tetragonal ScZn2Ge (space group P4/mmm)
functional: LDA (VWN)
density of states within about 0.2 eV of the Fermi level: 0.288 states/eV per atom
mean Fermi velocity: 8.432 10⁵ m/s

trigonal W4V2CN5 (space group P3m1), cell parameters taken from Nb4V2CN5
functional: PBEsol
density of states within about 0.4 eV of the Fermi level: 0.514 states/eV per atom